formula & space group & system & method & remark & average electron effective mass [m_e] \\
\hline
B2 Ge2 H12 N2 & No. 14 & - & rSCAN & - & 0.71 \\
RbNaSc2S4 & P-6m2 & - & TM & - & 0.66 \\
Al1 Ga1 P2 & No. 160 & in the GaAlAs2 lattice & revTPSS & - & 0.11 \\
C2H2N6O4 & No. 14 & 4 GPa & rVV10 & doubtful & 4.89 \\
Ca1 H4 K2 & No. 139 & - & GGA-PBEsol & - & 0.93 \\
Mo1 Se6 W2 & No. 187 & - & LDA & - & 0.55 \\
Cu1 Na5 O2 Te1 & No. 123 & +1.2% shear, axes [100] and [001] & r²SCAN & doubtful: the cell may not be fully relaxed & 0.62 \\
C10H4N2S2 & P-1 & at 4 GPa & GLLB-SC & - & 1.91 \\